{"compound": "Li4Au2InSn", "space_group": "I-42d", "method": "r²SCAN", "polarization-dependent reflectance difference (633 nm) [points]": 2}
{"compound": "ScTiN2", "space_group": "R-3m", "system": "wavelength: 633, thickness: 10", "method": "r²SCAN", "polarization-dependent reflectance difference (633 nm) [points]": 7}
{"compound": "CaSc3O2N2", "space_group": "Cmmm", "method": "r²SCAN", "polarization-dependent reflectance difference (633 nm) [points]": 10, "imaginary part of the interband dielectric function averaged over 800–2500 nm": 1.5, "average 700–1350 nm optical absorption per particle volume for a small spherical nanoparticle in water [μm² per μm³]": 41.0, "average 400–700 nm optical absorption per particle volume for a small spherical nanoparticle in water [μm² per μm³]": 4.3}
{"compound": "Ca2YS3", "space_group": "P-3m1", "method": "r²SCAN", "polarization-dependent reflectance difference (633 nm) [points]": 28, "imaginary part of the interband dielectric function averaged over 800–2500 nm": 5.4, "average 700–1350 nm optical absorption per particle volume for a small spherical nanoparticle in water [μm² per μm³]": 31.0, "average 400–700 nm optical absorption per particle volume for a small spherical nanoparticle in water [μm² per μm³]": 8.1}
{"compound": "Y2BiGaO5", "space_group": "P-6m2", "method": "r²SCAN", "polarization-dependent reflectance difference (633 nm) [points]": 2, "imaginary part of the interband dielectric function averaged over 800–2500 nm": 0.0, "average 700–1350 nm optical absorption per particle volume for a small spherical nanoparticle in water [μm² per μm³]": 23.1, "average 400–700 nm optical absorption per particle volume for a small spherical nanoparticle in water [μm² per μm³]": 23.8}
{"compound": "Li4NbO4", "space_group": "I4/m", "method": "r²SCAN", "polarization-dependent reflectance difference (633 nm) [points]": 82, "imaginary part of the interband dielectric function averaged over 800–2500 nm": 0.0, "average 700–1350 nm optical absorption per particle volume for a small spherical nanoparticle in water [μm² per μm³]": 0.8, "average 400–700 nm optical absorption per particle volume for a small spherical nanoparticle in water [μm² per μm³]": 33.3}
{"compound": "CuZnS2", "space_group": "R3m", "method": "r²SCAN", "polarization-dependent reflectance difference (633 nm) [points]": 29, "imaginary part of the interband dielectric function averaged over 800–2500 nm": 9.5, "average 700–1350 nm optical absorption per particle volume for a small spherical nanoparticle in water [μm² per μm³]": 40.0, "average 400–700 nm optical absorption per particle volume for a small spherical nanoparticle in water [μm² per μm³]": 8.6}
{"compound": "Li16Cu32GaGe3Si12", "space_group": "Im-3m", "system": "wavelength: 633, thickness: 10", "method": "GGA-PBEsol", "polarization-dependent reflectance difference (633 nm) [points]": 0, "red-green coordinate a* minus yellow-blue coordinate b*": 32}